Simulation summary

crystal; space group; system; method; remark; result
ε-InSe; -; Bi incorporated on the Se sublattice (site 1 of 2), 1 out of 16; r2SCAN+D4; doubtful; "total spin moment per cell 0.333 μ_B; maximum atom-resolved spin moment 0.033 μ_B"
Ti2Si5C7; R3m; N incorporated on the C sublattice (site 6 of 7), 3.57% N doping; PBE0; doubtful; total spin moment per cell 1 μ_B
Cs4AgI3; Cmmm; Hg substituting for Ag, 1 in 4; LDA; -; "total spin moment per cell 1.003 μ_B; maximum atom-resolved spin moment 0.081 μ_B"
MgZn6O7; R3m; neutral vacant Zn site (site 5 of 6), 42-atom supercell; GGA-PBEsol; doubtful: the moment doesn't fit the electron count, so bands are partly filled on this k-mesh; "total spin moment per cell 1.84 μ_B; maximum atom-resolved spin moment 0.323 μ_B"
CoNiAl; I41md; Ge incorporated on the Al sublattice (next to 2 Al, 6 Co and 4 Ni), 25% Ge doping; r²SCAN; doubtful: two programs disagree under PBEsol; total spin moment per cell 6.94 μ_B
Hf2PtS4Se2; P3m1; As incorporated on the Se sublattice (next to 3 Hf), 12.5% As doping; rVV10; doubtful: the moment doesn't fit the electron count, so bands are partly filled on this k-mesh; "total spin moment per cell 0.522 μ_B; maximum atom-resolved spin moment 0.121 μ_B"
KGeH3; Pm; Sb incorporated on the Ge sublattice, 1 out of 6; GGA-PBEsol; -; "total spin moment per cell 1 μ_B; maximum atom-resolved spin moment 0.086 μ_B"
hexagonal LiO; P63/mmc; Sc incorporated on the Li sublattice (site 1 of 2), 1 out of 16; SCAN; -; "total spin moment per cell 2 μ_B; maximum atom-resolved spin moment 0.600 μ_B"
ordered Mg0.125Cd0.5Hg0.375S; P3m1; Al incorporated on the Hg sublattice (site 3 of 3), 1 out of 9; HSE; doubtful; "total spin moment per cell 0.000 μ_B; maximum atom-resolved spin moment 0.015 μ_B"
VOF; P41212; neutral Li in an interstitial position, 24-atom supercell; r²SCAN; -; "total spin moment per cell 17 μ_B; maximum atom-resolved spin moment 1.784 μ_B"
Ga2AlB5N8; Pm; neutral vacant B site (site 2 of 5), 32-atom supercell; GGA-PBEsol; doubtful: the moment doesn't fit the electron count, so bands are partly filled on this k-mesh; "total spin moment per cell 1.138 μ_B; maximum atom-resolved spin moment 0.315 μ_B"
InGa2As3; Pmm2; Fe substituting for Ga (site 1 of 3), 1 in 8; r2SCAN+rVV10; doubtful: the moment doesn't fit the electron count, so bands are partly filled on this k-mesh; "total spin moment per cell 4.889 μ_B; maximum atom-resolved spin moment 3.593 μ_B"
ferroelectric orthorhombic HfO2; -; H incorporated on the O sublattice (4-fold site), 12.5% H doping; r²SCAN; -; "total spin moment per cell 1 μ_B; maximum atom-resolved spin moment 0.092 μ_B"
ordered Hg0.2Zn0.8S; I-4; neutral vacant Hg site, 40-atom supercell; r2SCAN+D4; doubtful: the moment doesn't fit the electron count, so bands are partly filled on this k-mesh; "total spin moment per cell 1.171 μ_B; maximum atom-resolved spin moment 0.123 μ_B"
Sr2GeO4; P21/c; Nb incorporated on the Ge sublattice, 1 out of 4; GGA-PBEsol; -; "total spin moment per cell 0.916 μ_B; maximum atom-resolved spin moment 0.506 μ_B"
CuIn4AlSe8; P-42m; Sb incorporated on the Se sublattice (next to 1 Cu and 2 In), 1 out of 16; LDA; doubtful; "total spin moment per cell 0.301 μ_B; maximum atom-resolved spin moment 0.063 μ_B"
CdGaNO; Pca21; Hg incorporated on the Ga sublattice, 1 out of 8; GGA-PBEsol; -; "total spin moment per cell 1 μ_B; maximum atom-resolved spin moment 0.318 μ_B"
suredaite (PbSnS3); -; Bi incorporated on the Sn sublattice, 1 out of 8; LDA; doubtful; "total spin moment per cell 0.095 μ_B; maximum atom-resolved spin moment 0.004 μ_B"
Cd3S2Se; Fdd2; Sb incorporated on the Se sublattice, 1 out of 4; ωB97X; doubtful; "total spin moment per cell 0.500 μ_B; maximum atom-resolved spin moment 0.213 μ_B"
ordered HgSe0.75Te0.25; Pmn21; neutral vacant Hg site (site 1 of 3), 32-atom supercell; LDA; doubtful: the moment doesn't fit the electron count, so bands are partly filled on this k-mesh; "total spin moment per cell 0.664 μ_B; maximum atom-resolved spin moment 0.093 μ_B"
Ag2MnGeS4; I-4; neutral Cu in an interstitial position, 32-atom supercell; OFR2; doubtful; "total spin moment per cell 0.333 μ_B; maximum atom-resolved spin moment 4.199 μ_B"
Zr2PtAu3; P4mm; Mo substituting for Zr (next to 6 Au and 4 Pt), 1 in 8; r²SCAN; doubtful; total spin moment per cell 2.057 μ_B
BaZrO3; I4/mcm; C incorporated on the O sublattice (6-fold site), 1 out of 24; LDA; -; "total spin moment per cell 2 μ_B; maximum atom-resolved spin moment 1.448 μ_B"
CdZn7O8; Pmm2; neutral Zn vacancy (site 4 of 4), 32-atom cell; TM; doubtful: the moment doesn't fit the electron count, so bands are partly filled on this k-mesh; "total spin moment per cell 1.709 μ_B; maximum atom-resolved spin moment 0.298 μ_B"